Computed values

PdPtI4 (space group C2/c)
functional: r²SCAN+rVV10
density: 7.03 g/cm³
cohesive energy: 2.92 eV/atom